First-principles data

- Pb3HfZrTiO9 (space group P3m1), (0001) plane strained biaxially by -1%: GGA-PBEsol hole eff. mass (directional harmonic avg.) 0.672 m_0, E_strain 2.717 meV/atom, direction-averaged in-plane stress σ_ip (positive for tension) -2.953 GPa
- Mo2SSe3 (space group Pmn21): r²SCAN+D3(BJ) hole eff. mass (directional harmonic avg.) 0.864 m_0
- GeSi2N4 (space group R3m), pressure: 4 GPa: GFN1-xTB (tight binding) (remark: doubtful) hole eff. mass (directional harmonic avg.) 3.023 m_0
- TiSnS4 (space group P-3m1), in the HfSnS4 lattice: r²SCAN+rVV10 hole eff. mass (directional harmonic avg.) 0.893 m_0
- Sn3SiO8 (space group R-3), (0001) plane strained biaxially by +1.6%: mBJ (remark: doubtful) hole eff. mass (directional harmonic avg.) 2.250 m_0
- Ag3Cl2Br (space group P-6m2): GGA-PBEsol (remark: doubtful) hole eff. mass (directional harmonic avg.) 1.007 m_0
- GaAl6N7 (space group R3m), (0001) plane strained biaxially by -1.5%: GGA-PBEsol hole eff. mass (directional harmonic avg.) 0.711 m_0, E_strain 7.616 meV/atom, direction-averaged in-plane stress σ_ip (positive for tension) -7.701 GPa
- rock-salt zinc monoxide, (001) plane strained biaxially by +0.8%: GGA-PBEsol hole eff. mass (directional harmonic avg.) 0.751 m_0, E_strain 0.773 meV/atom, direction-averaged in-plane stress σ_ip (positive for tension) 1.713 GPa [lab value: unstrained ZnO (P63mc): hole mass 0.59 m_e (overall value)]
- Cu4ClI3 (space group Cm), pressure: 0.5 GPa: GFN1-xTB (tight binding) hole eff. mass (directional harmonic avg.) 1.133 m_0
- HfZrO4 (space group R-3m): GGA-PBEsol hole eff. mass (directional harmonic avg.) 0.708 m_0
- Sc3AlIn2N6 (space group P31m), in the Ga3AlIn2N6 lattice: r2SCAN meta-GGA (remark: doubtful) hole eff. mass (directional harmonic avg.) 1.637 m_0
- NaFeSn2O6 (space group C2/c), (001) plane strained biaxially by +0.8%: GGA-PBEsol (remark: not the ground state; doubtful) hole eff. mass (directional harmonic avg.) 5.026 m_0
- Mg5ZnO6 (space group C2/m), -3.6% [100] uniaxial strain: DFT-LDA hole eff. mass (directional harmonic avg.) 1.786 m_0, E_strain 11.40 meV/atom, uniaxial stress (+ tensile, − compressive) -11.61 GPa
- BaAl2ZrO6 (space group I-42m): GGA-PBE hole eff. mass (directional harmonic avg.) 1.021 m_0
- ZrSSe, atomically thin sheet, strained +0.8% along both in-plane axes: GFN1-xTB (tight binding) hole eff. mass (directional harmonic avg.) 0.503 m_0, E_strain 1.087 meV/atom, average in-plane stress (tensile positive) 0.504 N/m
- Mg2CdZnO4 (space group P4mm): r²SCAN+D4 hole eff. mass (directional harmonic avg.) 0.677 m_0
- SrLaZnSbO6 (space group F-43m): GGA-PBEsol (remark: doubtful) hole eff. mass (directional harmonic avg.) 0.645 m_0
- TiSiC2 (space group P63mc): GGA-PBE hole eff. mass (directional harmonic avg.) 0.690 m_0
- Ga4Al2P5As (space group Pmm2), -1% [010] uniaxial strain: r2SCAN meta-GGA hole eff. mass (directional harmonic avg.) 0.259 m_0
- Sr2CaZr2O7 (space group I4mm): vdW-DF-cx hole eff. mass (directional harmonic avg.) 1.367 m_0
- K2HF (space group P4/mmm), (110) biaxial strain, ε_∥ = +3%, ε_⊥ = 0: r2SCAN meta-GGA hole eff. mass (directional harmonic avg.) 1.405 m_0, E_strain 6.130 meV/atom, direction-averaged in-plane stress σ_ip (positive for tension) 1.487 GPa
- InGaO3 (space group Cm), (001) biaxial strain, ε_∥ = +3.6%, ε_⊥ = 0: GGA-PBEsol (remark: doubtful) hole eff. mass (directional harmonic avg.) 0.685 m_0
- YSi2NbO8 (space group I-4m2): GGA-PBE hole eff. mass (directional harmonic avg.) 2.508 m_0, G_H 89.83 GPa, Hill-averaged Young's modulus 233.0 GPa, single-crystal elastic constant C11 351.9 GPa, single-crystal elastic constant C12 52.21 GPa
- AlB5N6 (space group R32), +2% biaxial strain in the (0001) plane, other dimensions held: PBE+D3(BJ) hole eff. mass (directional harmonic avg.) 1.028 m_0, E_strain 22.34 meV/atom, direction-averaged in-plane stress σ_ip (positive for tension) 18.01 GPa
- InGa2AlSe4 (space group P3m1), +2% biaxial strain in the (0001) plane, other dimensions held: PBE+D3(BJ) hole eff. mass (directional harmonic avg.) 0.223 m_0, E_strain 6.296 meV/atom, direction-averaged in-plane stress σ_ip (positive for tension) 1.965 GPa
- Ba4SrZr5O15 (space group Cmmm), (001) plane strained biaxially by +2.25%: GGA-PBE hole eff. mass (directional harmonic avg.) 1.330 m_0, direction-averaged in-plane stress σ_ip (positive for tension) 6.606 GPa
- TiGeSi4N8 (space group I-4): GGA-PBE (remark: doubtful) hole eff. mass (directional harmonic avg.) 2.257 m_0
- Zn2SO (space group Cm), applied [001]–[100] shear of +1.5%: GLLB-SC (remark: doubtful) hole eff. mass (directional harmonic avg.) 0.638 m_0
- CaSrSn2O6 (space group P4/mmm), pressure: 6 GPa: GGA-PBE (remark: doubtful) hole eff. mass (directional harmonic avg.) 1.004 m_0
- CsY2CAs (space group P4mm): GGA-PBE hole eff. mass (directional harmonic avg.) 0.695 m_0
- cubic CsSnBr3 (space group Pm-3m): GLLB-SC hole eff. mass (directional harmonic avg.) 0.074 m_0
- Pb6S5Se (space group P-6m2): GGA-PBEsol hole eff. mass (directional harmonic avg.) 0.259 m_0